Q: What does DFT (PBEsol) give for the bromine-functionalized (111) Si face of cubic (3C) SiC at a strain of −2.5%?
A: The grafting energy (ΔE_graft) is 0.383 eV per site.

Task: estimate the DFT (PBEsol) result for SH bound to the (111) surface of silicon.
Answer: grafting energy (ΔE_graft) -0.485 eV per site

Task: estimate the DFT (PBEsol) result for diamond C(111) (θ_F = ⅔ ML, θ_H = ⅓ ML) under an applied strain of −3%.
Answer: grafting energy (ΔE_graft) 0.717 eV per site

Task: estimate the DFT (PBEsol) result for H/Ge(111) at +2.5% strain.
Answer: grafting energy (ΔE_graft) 0.000 eV per site

Q: What does DFT (PBEsol) give for Si(111) with mixed Br/CH3/H termination (1/3 ML each) under −2% strain?
A: The grafting energy (ΔE_graft) is -0.162 eV per site.

Q: What does DFT (PBEsol) give for C-face 3C-SiC(111) terminated with 2/3 ML CN and 1/3 ML P under −1% strain?
A: The grafting energy (ΔE_graft) is 0.316 eV per site.

Task: estimate the VASP (PBE) result for an equimolar monolayer of CN, chlorine and iodine on the silicon (111) surface under a strain of +1%.
Answer: grafting energy (ΔE_graft) -0.389 eV per site, ionization energy 6.29 eV and EA 5.78 eV

Q: What does our DFT code (LDA) give for ⅔ I + ⅓ OH on Si(111) at +3% strain?
A: The grafting energy (ΔE_graft) is -0.703 eV per site and the ionization energy is 5.06 eV.

Q: What does DFT (PBEsol) give for ⅔ F + ⅓ Br on the Si face of 3C-SiC(111) at +2.5% strain?
A: The grafting energy (ΔE_graft) is -0.938 eV per site.

Task: estimate the DFT (PBEsol) result for −1.9%-strained Si(111) with a mixed 2:1 H/I termination.
Answer: grafting energy (ΔE_graft) -0.271 eV per site

Q: What does DFT (PBEsol) give for the silicon (111) surface at −2% applied strain with CN grafted on two-thirds of the sites and CF3 on the rest?
A: The grafting energy (ΔE_graft) is 0.386 eV per site.

Task: estimate the DFT (PBEsol) result for ⅓ CF3 + ⅓ CH3 + ⅓ CN on Ge(111).
Answer: grafting energy (ΔE_graft) 0.388 eV per site

Task: estimate the DFT (PBEsol) result for ⅓ CH3 + ⅓ H + ⅓ SH on Si(111) at +1% strain.
Answer: grafting energy (ΔE_graft) -0.0353 eV per site

Q: What does VASP (PBE) give for Si-face 3C-SiC(111) terminated with 2/3 F and 1/3 OH?
A: The grafting energy (ΔE_graft) is -1.04 eV per site and the ionization energy is 7.03 eV.

Task: estimate the DFT code (LDA) result for Si-face 3C-SiC(111) terminated with 2/3 H and 1/3 NH2.
Answer: grafting energy (ΔE_graft) -0.158 eV per site, ionization energy 4.93 eV and EA 3.62 eV

Q: What does DFT (PBEsol) give for the silicon (111) surface with SH grafted on two-thirds of the sites and SiH3 on the rest?
A: The grafting energy (ΔE_graft) is -0.298 eV per site.